With TASK, we obtain for interstitial H near the interface of SiO2 on relaxed Si0.25Ge0.75(001) (0.6 Å into the Si0.25Ge0.75 from interface 2, bonded to 2 Si at charge +1, bonded to 1 Si at charge -1) (remark: one site in one model; one charge is only metastable; its rebonding leaves an atom further out short of a bond; the same calculation in HSE06 missed its lab check) an energy of the 0/-1 transition level relative to the valence-band edge of Si0.25Ge0.75 of -0.15 eV.
With a mean-field microkinetic model on optB88-vdW//rev-vdW-DF2 (worse than guessing on published processes), we obtain for thermal Mo(CO)6/H2/NH3 ALD of Mo2N on β-Mo2N(001) with Mo/N termination (doses: 10 Pa for 2 s then 100 Pa for 10 s then 100 Pa for 10 s, with 5 s purges) (remark: this model missed its lab check; the model lacks some of a nitride's states, so a lack of growth may be false; growth from the precursor alone may be false; the model has no sink for the precursor's carbon, so any that stays limits growth; saturation is unsure, as dense layers rebuild the surface; unlimited, CVD-like growth from an endless supply of gas, off the film's composition, with solid C favoured; the amount may depend on the film's assumed reach; the precursor alone deposits more if its residues can form a compound) a net Mo GPC at 300 °C of 660 atoms/nm² and a net N GPC at 300 °C of 660 atoms/nm².
With RPBE//rev-vdW-DF2, we obtain for the reaction Rh(acac)(cod)* → Rh(CH3C(O)CHC(CH2)O)(cod)* + H* on Rh(211) precovered with 7.3 CO per nm² (1.78 nm² cell, acac: acetylacetonate, cod: 1,5-cyclooctadiene) (remark: the barrier may be too high, as the path starts above the reactants' lowest state) an E_a,app (from the gas-phase reactant) of 3.52 eV and a difference in gas-referenced transition-state energy between the covered and clean surfaces (covered − clean) of 3.10 eV.
With r²SCAN with half a core hole, we obtain for an O atom (neighbours Ga at 1.85 Å (which has 4 O), In at 2.06 Å (5 O), In at 2.14 Å (6 O)) in amorphous InGaZnO4 quenched at 270 K/ps (defect-free, quenched sample 5, 1 eV broadening, energy scale calibrated to ZnO's measured peak) (remark: not checked against measurements; a learned potential made the glass) a maximum cross-section σ_max of the 1st of 3 O K-edge absorption peaks of 0.90 Mb, a maximum cross-section σ_max of O K-edge absorption peak 2 of 3 of 1.15 Mb and a σ_abs at the 3rd of 3 O K-edge peaks of 0.46 Mb.
Calculations on F-covered α-quartz SiO2(0001) (9.7 F nm⁻²) with 2.8 HF nm⁻² adsorbed (1.44 nm² cell) with r²SCAN+rVV10 (remark: a rebuilt layer, which a real surface needn't reach) yield an average Bader charge, before surface modification, on surface Si atoms that receive 1 added F of 3.37 e, a mean Bader charge of surface Si bonded to 1 added F, after modification of 3.38 e, a d_bb(Si–O), mean over intact back bonds, before modification, surface Si bonded to 1 added F of 1.612 Å and a mean bond distance from surface Si carrying 1 added F to its back-bonded O neighbours, intact bonds, after modification of 1.605 Å.
With PBEsol, we obtain for a-Ru72Al18N10 (melt-quenched) (remark: a learned potential made the glass) a D(E_F) of 0.85 states/(eV atom).
Calculations on phosphorus interfacial diffusion at the coincidence-lattice interface of Ru(0001) against Ti-terminated TiN(111) (matched at 16:13 surface cells, rotated by 13.9°, TiN strained by 0.3% and 0.3%) with PBEsol (remark: the same calculation in r2SCAN missed its lab check; an idealized interface) yield a Q = E_f + E_m along [2-1-10] (E_f = 0 if no defect must form) of 3.85 eV, a Q = E_f + E_m along [01-10] (E_f = 0 if no defect must form) of 3.85 eV, an activation energy in the easiest direction minus the bulk value of -0.11 eV and an activation energy in the easiest direction minus the bulk value, plus the segregation energy of -1.45 eV.
Calculations on the band of the bend of CH bonded to two C and Hf (the 6th highest in wavenumber of 6 such; 2 modes per cell) at the reacting site after the step Si-H* + Hf(MeCp)2Me(OMe) → Si-Hf(MeCp)2(OMe)* + CH4 on Si(100)-(2×1), with one H on each dimer atom (1.2 nm² cell) with r²SCAN+rVV10 (remark: the product may have lower forms) yield a min. harmonic freq. in the band of 798 1/cm and an ω_harm (highest mode of the band) of 806 1/cm.
With RPBE on r²SCAN geometries, we obtain for Re on Ta's site in Ta4N5 in I4/m (remark: not checked against measurements) a solution energy of Re relative to bulk Re and bulk Ta of 3.29 eV.
Calculations on F on S's site beside a vacancy of S in the same plane in free-standing monolayer 2H-WS2 with dielectric-dependent range-separated hybrid r²SCAN (remark: such values missed their lab check) yield an ε(+1/0) − E_v of 1.24 eV, an E_c − ε(+1/0) of 1.69 eV, a (+1/0) transition level referenced to vacuum of -5.19 eV, an ε(0/-1) − E_v of 2.27 eV, an E_c − ε(0/-1) of 0.66 eV and a (0/-1) transition level referenced to vacuum of -4.16 eV.
With PBEsol, we obtain for Nb diffusion along the coincidence-site-lattice interface between Cu(111) and β-Si3N4(0001) (matched at 9:1 surface cells, rotated by 0°, Si3N4 strained by -0.3% and -0.3%) (remark: the same calculation in r2SCAN missed its lab check; an idealized interface) an E_m(Nb_Cu–V_Cu) along [-101] of 1.82 eV and an E_m(Nb_Cu–V_Cu) along [1-21] of 1.82 eV.
Calculations on a pair made of a F substitutional on N and a Sc substitutional on Ga in gallium(III) nitride (charge +2, Cs symmetry, local vibrational mode: the only one, mainly a stretch of Sc-F, in a phonon gap) with HSE06 at r²SCAN's lattice (remark: its lab check passed, but had no case like this) yield a harmonic frequency ω of 422 1/cm.
Calculations on perovskite BaZrO3 with 2 Nd substituting for Ba and 1 Ba vacancy per 8 formula units (lowest arrangement found, stress-free, space group Pmm2, pseudocubic axes a ≤ b ≤ c) with r²SCAN+rVV10 (remark: not checked against measurements) yield a length of lattice vector a of 4.141 Å, a lattice parameter b of 4.146 Å, a cell length c of 4.153 Å, a formula unit volume V_fu of 71.31 Å^3 and an average bond angle at the anions bridging octahedra of 163.5 °.
Calculations on a C atom (in C5H4; bonded to H and 2 C, and to Ir of the surface; C-C 1.42 to 1.48 Å, C-surface Ir 2.32 Å; one of 2 alike) of the adsorbed product of the step C5H5* → C5H4* + H* (earlier: Cp is adsorbed alone) on bare Ir(111) (coverage 0.98 per nm²) with PBEsol ΔSCF on r²SCAN+rVV10 geometries (remark: its lab check passed, but had no case like this; the product may have lower forms) yield a C 1s core-level binding energy relative to E_F (calibrated against one experimental peak) of 284.31 eV.
With r2SCAN, we obtain for La interstitial in a-Pd80Si20 (relaxed from the largest voids, mean over sites) (remark: this method missed its lab check; a learned potential made the glass; other atoms move most in some hops; single hops understate the barrier to diffusion) an activation energy of the lowest-barrier elementary jump of 0.98 eV.
With optB88-vdW on rev-vdW-DF2 geometries, we obtain for an ordered monolayer of the carboxylic acid C8H8O2 (R-COOH → RCOO* + ½ H2, R = benzyl) on bare Co(0001) substrate (3.81 molecules per nm², 2 per cell) (remark: not checked against measurements; noisy by about 0.05 eV) a surface work function prior to functionalisation of 5.23 eV.